{"compound": "a regular Zr-O bond near the interface of monoclinic ZrO2(001) on amorphous SiO2", "system": "0.3 Å into the monoclinic ZrO2 from interface 1, total charge 0, reaction: Zr-O + H2 → Zr-H + H-O", "method": "r2SCAN", "remark": "one path at one site in one model; only H's modes are counted; not checked against measurements", "change in forward barrier height due to zero-point energy, for hydrogen [eV]": 0.049, "change in forward barrier height due to zero-point energy, deuterated [eV]": 0.035, "ZPE correction to the reverse activation energy (H) [eV]": -0.132, "zero-point correction to the reverse barrier with deuterium [eV]": -0.094, "ΔE_ZPE (reaction, H) [eV]": 0.182, "change in reaction energy due to zero-point energy, deuterated [eV]": 0.129}
{"compound": "wurtzite aluminum nitride", "system": "H–Ca defect pair (H_i–Ca_Al), charge -1, spin 1/2, about Cs symmetry, nucleus: N with 3 Al at 1.82 to 1.85 Å and 1 Ca at 2.21 Å, 2.13 Å from the atom with the most spin, mean of 2 alike", "method": "PBEsol on HSE06 geometries", "remark": "this charge is never the stable one", "isotropic part of the nitrogen-14 hyperfine tensor [MHz]": 14.3, "axial part b of the ¹⁴N hyperfine interaction (A∥ = a_iso + 2b) [MHz]": 5.90, "¹⁴N nuclear quadrupole coupling constant [MHz]": -1.09, "Voronoi atomic spin population ρ [electrons]": 0.114}
{"compound": "InAl3As4", "space_group": "P-43m", "system": "Cl at the As position (ClAs), an ordered alloy", "method": "G0W0 from r2SCAN + r2SCAN relaxation energies", "remark": "not converged with the cell's size; not checked against measurements", "ε(0/2+) − Ev [eV]": 1.27}
{"compound": "HfN", "space_group": "Fm-3m", "system": "Cr on Hf's site", "method": "PBEsol on r2SCAN geometries", "local magnetic moment on Cr [Bohr magnetons]": 2.12}
{"compound": "non-crystalline In–Ga–Zn oxide with [In]:[Ga]:[Zn] = 5:1:6", "system": "Zn atom (bonded to 4 O; 2.97 Å from the defect) at an O vacancy (charge +2; the missing O was bonded to 1 In and 2 Zn; nearest metals In at 2.2 Å, Zn at 2.7 Å, Zn at 2.8 Å, Zn at 2.8 Å and Zn at 3.0 Å)", "method": "LAK on r2SCAN geometries", "remark": "such values missed their lab check; a learned potential made the glass; includes a lasting rearrangement of the glass", "⁶⁷Zn C_Q [MHz]": 21.4}
{"compound": "intermediate of the gas-phase ligand exchange Al(C2H5)2(CH3) + Al(CH3)3 → Al(C2H5)(CH3)2 + Al(C2H5)(CH3)2", "system": "singlet, with both the old and the new bonds", "method": "ωB97X-D3(BJ)", "internuclear distance R(Al–C) for the longer bond formed on going from reactants to products [Å]": 2.14, "bond order from Mayer analysis of the longer Al–C bond formed on going from reactants to products": 0.53}
{"compound": "Ru deposition on an Ru(0001) substrate by thermal ALD with sequential exposures to Ru(CO)5 and then O2", "system": "doses: 10 Pa for 2 s then 100 Pa for 10 s, with 5 s purges", "method": "a mean-field microkinetic model on r2SCAN+rVV10//rev-vdW-DF2 (worse than guessing on published processes)", "remark": "this model missed its lab check; the model has no sink for the precursor's carbon, so any that stays limits growth; unlimited, CVD-like growth from an endless supply of gas, with solid C favoured", "net growth per cycle of ruthenium at a deposition temperature of 300 °C [atoms/nm²]": 22000}
{"compound": "rock-salt zirconium nitride", "system": "vacancy–Ni defect pair (VZr–NiZr), in the lowest form on its migration path", "method": "PBEsol", "remark": "a rival form or path lies close; not checked against measurements", "algebraically smallest eigenvalue of Pij, the elastic dipole tensor (positive if the crystal expands) [eV]": -10.6, "P2, elastic dipole tensor eigenvalue with P1 ≤ P2 ≤ P3 (positive for expansion) [eV]": -6.4, "highest principal component of the elastic dipole tensor, P_max (positive for expansion of the host) [eV]": -2.5}
{"compound": "molybdenum disilicide (MoSi2)", "space_group": "I4/mmm", "system": "In dissolved, rich limits set by the pure elements or spontaneous vacancies, ignoring other compounds", "method": "RPBE on r2SCAN geometries", "remark": "the same calculation in r2SCAN missed its lab check; may not be converged with the cell's size; this route is in doubt", "Q (V_Si mechanism, equilibrium, Mo-rich, from the most stable site) [eV]": 2.00, "Q (V_Si mechanism, equilibrium, Si-rich, from the most stable site) [eV]": 2.69}
{"compound": "platinum silicide (PtSi)", "space_group": "Pnma", "system": "freestanding 1.17-nm-diameter nanowire oriented along the [100] direction, 40 atoms per repeat, as Pt20Si20", "method": "PBEsol on rescaled r2SCAN geometries", "remark": "not checked against measurements; partly reconstructed from the ideal cut", "excess energy with respect to bulk at 0 K [eV atom⁻¹]": 0.514, "energy relative to bulk, normalised to the nominal surface area (T = 0 K) [J m-2]": 1.61}
{"compound": "OH-terminated α-cristobalite SiO2(101) with 4.9 single Si-OH groups per nm²", "system": "band of the umbrella of CH3 bonded to N (one mode per cell) at the reacting site before the step O-Hf(NEtMe)(OH)2* + H2O → O-Hf(OH)3* + HNEtMe (earlier: Hf(NEtMe)4 binds at O-H and loses NEtMe as HNEtMe, then H2O replaces the grafted group's NEtMe with OH, releasing HNEtMe (twice)), 1.6 nm² cell", "method": "rev-vdW-DF2", "remark": "such values missed their lab check in r2SCAN+rVV10", "harmonic vibrational frequency [cm-1]": 1405}
{"compound": "HfO2:(Y,Mo) in the polar Pca2₁ phase, on 6.25% and 3.12% of cation sites respectively", "system": "stress-free, one quasi-random Hf29Y2MoO64 cell, uniform polarization reversal with oxygen crossing the cation planes, through Pbcm", "method": "PBEsol", "remark": "not checked against measurements", "switching barrier Eb [meV per formula unit]": 160.5, "E_reversed − E_initial (dopants fixed in place) [meV per formula unit]": 1.5, "ferroelectric polarization Ps along c, half of the total reversal 2P_s [μC/cm2]": 67.8}
{"compound": "HfSiO4", "space_group": "I41/amd", "system": "P on Si's site next to Ti on Hf's site, charge -2, spin 1/2, about C1 symmetry, nucleus: O with 1 Si at 1.62 Å, 1 Ti at 2.11 Å and 1 Hf at 2.21 Å, 2.11 Å from the atom with the most spin", "method": "HSE06", "principal component of A(¹⁷O) with the smallest absolute value [MHz]": 3.05, "¹⁷O A-tensor eigenvalue of intermediate magnitude [MHz]": 5.33, "largest-magnitude principal value of the ¹⁷O hyperfine tensor [MHz]": 7.05, "core correction A1c to the ¹⁷O Fermi-contact hyperfine coupling [MHz]": -0.11}
{"compound": "β-Si3N4(0001) (θ_F = 6.0 nm⁻², θ_NH = 6.0 nm⁻²)", "system": "ligand transfer F* + SOCl2 → Cl* + SOFCl, which hands Cl to a top Si atom (originally bonded to 3 N and 1 F), 1.50 nm² cell", "method": "ωB97M-V//r2SCAN+rVV10 with a CCSD(T) cluster correction", "remark": "r2SCAN+rVV10 missed its lab check on barriers; a lower path may exist", "reaction barrier with respect to the adsorbed reactant [eV]": 3.08, "relative energy of the transition state, with the separated reactants as zero [eV]": 2.57, "reverse reaction barrier with the products still adsorbed [eV]": 2.30, "largest cumulative energy rise from any state to a later one on the reaction and desorption pathway [eV]": 3.08}
{"compound": "m-hafnium oxide", "system": "vacancy–W defect pair (VO–WHf), charge -2, spin 1, on the O site with 3 Hf at a mean 2.08 Å, about C1 symmetry, nucleus: Hf with 7 O at 2.04 to 2.25 Å, 3.83 Å from the atom with the most spin", "method": "DD-PBE0 on HSE06 geometries", "remark": "hardly checked against measurements for such a metal; the ground state is unsure; the isotropic part lacks core polarization", "isotropic hyperfine coupling constant of ¹⁷⁷Hf [MHz]": 6.37, "¹⁷⁷Hf anisotropic hyperfine parameter b (A∥ = a + 2b) [MHz]": -0.25}
{"compound": "Sr/Zr co-doped CaTiO3 perovskite (1 Sr replacing Ca and 1 Zr replacing Ti per 8 f.u.)", "system": "one quasi-random cell, stress-free, space group P1, pseudocubic axes a ≤ b ≤ c", "method": "PBEsol on r2SCAN+rVV10 geometries", "remark": "not checked against measurements", "average Born effective charge of Ti along the a axis [e]": 6.75, "average Born dynamical charge of Ti along b [e]": 6.61, "mean cc component of the Born effective charge tensor of Ti [e]": 6.56, "average Born effective charge of Zr along the a axis [e]": 6.39, "average Born dynamical charge of Zr along b [e]": 6.36, "mean cc component of the Born effective charge tensor of Zr [e]": 6.49}